triclinic Ir7Rh3 (P-1), point defect Pt(Rh) (next to 12 Ir), 1 in 9
functional: r²SCAN+SOC
remark: doubtful: it includes the strain energy of another functional's geometry
substitution energy: 0.44 eV

BaSrPt2In4 (P-1)
functional: GGA-PBEsol
mean interatomic distance between strontium and its 13 nearest neighbouring atoms: 3.460 Å